First-principles data

tetragonal ordered In$_{0.5}$Ga$_{0.5}$Sb (space group P$\bar{4}$m2), shear strain of +3.6% between the [110] and [001] directions; r²SCAN+D3(BJ)+SOC; calculated band-gap energy 0.00 eV; vs measured: unstrained In0.5Ga0.5Sb (alloy, F-43m): band gap 0.43 eV
cubic Mg$_{3}$ZnN (space group Pm$\bar{3}$m); HSE03; calculated band-gap energy 0.00 eV
tetragonal ordered Cd$_{0.2}$Mg$_{0.8}$S$_{0.8}$Se$_{0.2}$ (space group I$\bar{4}$m2), biaxially strained by -4.5% in the (110) plane, cell otherwise fixed; HSE; calculated band-gap energy 3.93 eV
trigonal Cs$_{3}$F$_{2}$Br (space group P$\bar{3}$m1); HSE12+SOC; calculated band-gap energy 5.62 eV
tetragonal Ti$_{3}$Zn$_{2}$Al (space group P4/mmm); HSEsol; calculated band-gap energy 0.00 eV
trigonal Pd$_{2}$AuAgSn (space group P3m1), in the unit cell of Pd$_{2}$AuInSn; DFT-LDA; calculated band-gap energy 0.00 eV
tetragonal AlRh$_{2}$Ni (space group P4/mmm); HISS; calculated band-gap energy 0.00 eV
SrLaKSSe2 (space group Cmcm); HISS+SOC; calculated band-gap energy 3.20 eV
wurtzite AlN (space group P63mc), -2% uniaxial strain along [0001]; HSE; calculated band-gap energy 5.60 eV; vs measured: unstrained AlN (adamantine, P63mc): band gap 6.2 eV (300 K)
monoclinic Y$_{6}$P$_{3}$TeS$_{2}$ (space group C2/m), shear strain of +1.12% between the [100] and [010] directions; optB86b-vdW; calculated band-gap energy 0.00 eV
rhombohedral ScY$_{2}$Ga$_{2}$N$_{5}$ (space group R3m), in the unit cell of ScIn$_{2}$Ga$_{2}$N$_{5}$; r²SCAN+D3(BJ); calculated band-gap energy 2.03 eV
tetragonal Y$_{2}$ZnGa$_{3}$Al$_{4}$ (space group P$\bar{4}$m2); HISS; calculated band-gap energy 0.00 eV